First-principles data

O-vacancy defect near the interface of an amorphous ZrO2 film on amorphous Al2O3, site in the amorphous ZrO2 film, 4.1 Å off interface 2, CN = 3 (Zr) by HISS (remark: one site in one model; a metastable level in HSE06; the glass itself may hold the carrier; not converged with the cell's size; a lower structure may be missing; the same calculation in HSE06 missed its lab check) => +2/+1 CTL referenced to the VBM of amorphous ZrO2 5.05 eV